Simulation summary

Crystal & System & Method & Remark & Energy relative to the bulk monoclinic (P21/c) phase and free H2O at 0 K [meV per cation] \\
\hline
freestanding (010)-oriented nonpolar Pbcn HfO$_{2}$ thin film with a thickness of 6 cation layers & indexed on a 4.9 × 5.7 × 5.2 Å cell, with 2 H2O taken up on each face per 25 Å² cell & one-shot HSE06 on r2SCAN+rVV10 orbitals and geometries & not checked against measurements; it may have no barrier to the lower form; only metastable & 57.7 \\